{"compound": "anatase (titanium dioxide)", "system": "Mg(Ti)–F(O) pair, charge 0, spin 1/2, about C2v symmetry, nucleus: Ti with 6 O at 1.84 to 2.07 Å, 2.07 Å from the atom with the most spin, mean of 2 alike", "method": "hybrid DFT (HSE06)", "remark": "this charge is never the stable one", "principal value of A(⁴⁷Ti) with the smallest magnitude [MHz]": 2.97, "intermediate-magnitude principal value of the ⁴⁷Ti hyperfine tensor [MHz]": 3.46, "principal value of A(⁴⁷Ti) with the largest magnitude [MHz]": 3.58, "core-polarization contribution to the ⁴⁷Ti isotropic hyperfine coupling [MHz]": -1.16}